Simulation summary

| Compound | Space group | System | Method | Mean Ge 3d5/2 binding energy with a core hole [eV] | Range of the Ge 3d5/2 binding energies over the sites [eV] |
|---|---|---|---|---|---|
| In4Ge5Se4Br2 | #166 | element: Ge | r²SCAN, with a core hole | 29.47 | 2.16 |